Simulation summary

[r2SCAN+rVV10] Nb3Pt (110) [Pm-3n] on Al2O3 (01-12) [R-3c]: shortest interfacial contact distance = 2.07 angstrom, interfacial dipole = 1.12 eV